Simulation summary

| crystal | space group | case | functional | remark | energy relative to the P-31m order with 67% unlike pairs [meV/atom] |
|---|---|---|---|---|---|
| Zr2TiS6 | P-31m | P-31m order with 33% unlike pairs | DFT (LDA) | doubtful: it includes the strain energy of another functional's geometry | 3.458 |
| Li2TeF6 | P312 | - | DFT (r2SCAN) | - | 64.96 |
| Mn2GeBr6 | P-31m | P-31m ordering, 33% unlike pairs | revM06 | doubtful: it includes the strain energy of another functional's geometry | 2.040 |
| HfZr2Se6 | P-31m | P-31m ordering, 33% unlike pairs | DFT (LDA) | doubtful: it includes the strain energy of another functional's geometry | 0.292 |
| Li2WF6 | P312 | - | DFT (r2SCAN) | - | 40.86 |